Computed values

Fluorine trapped by the oxygen vacancy in tetragonal IrO2 in No. 136 (F next to 3 Ir and 1 O, including the vacancy's formation, F taken from F2 gas, removed O referred to the pure element) was studied in DFT (r2SCAN) (remark: not checked against measurements), where its energy of solution ΔE_sol (ZPE not included) equals 0.04 eV and its dissolution energy including zero-point vibrational energy equals 0.08 eV.
Within PBEsol on rescaled r²SCAN geometries, O trapped at a vacancy of C in TaC in Fm-3m (O next to 6 Ta, including the vacancy's formation, O taken from H2O with release of H2, removed C referred to the pure element) (remark: not checked against measurements) is found to have an energy of solution ΔE_sol (ZPE not included) of 0.31 eV and a ZPE-corrected solution energy (ZPE from r2SCAN) of 0.06 eV.
Al on Ir's site in Ir in Fm-3m was studied in RPBE on r²SCAN geometries (remark: not checked against measurements), where its Al defect formation energy (reference: elemental bulk Al) equals -1.59 eV.
Within RPBE on r²SCAN geometries, interstitial Zn in ZrN in Fm-3m (remark: not checked against measurements; it pushes an atom of N off its site) is found to have a Zn defect formation energy (reference: elemental bulk Zn) of 7.77 eV.
Within optB86b-vdW on r²SCAN geometries, interstitial Co in TiAlN2 in I41/amd (an ordered alloy) (remark: not checked against measurements) is found to have a Co defect formation energy (reference: elemental bulk Co) of 5.91 eV.
Within DD-PBE0 on r²SCAN geometries, interstitial Ru in a-SiOₓ with stoichiometry parameter x = 1.5 (charge 0, mean over cells' lowest sites) (remark: not checked against measurements; the glass is a bond-switching model) is found to have an E_sol vs. isolated Ru atom of -3.41 eV.
Within DD-PBE0 on r²SCAN geometries, an extra Zn atom in amorphous SiOₓ with x = 1.75 (charge +2, Fermi level at mid-gap, mean over cells' lowest sites) (remark: not checked against measurements; the glass is a bond-switching model) is found to have an E_sol vs. isolated Zn atom of 2.31 eV.
One Ar atom in amorphous hydrogenated silicon with 10 at.% hydrogen content (simulated as H12Si108) (at one cell's lowest site, centred 2.48 Å from the nearest atom of the undisturbed glass, closest contact Ar to H 2.63 Å) was studied in r²SCAN on r²SCAN+rVV10 geometries (remark: not checked against measurements; a learned potential made the glass), where its ΔE_sol (free gas → dissolved state, negative if exothermic) equals 0.08 eV.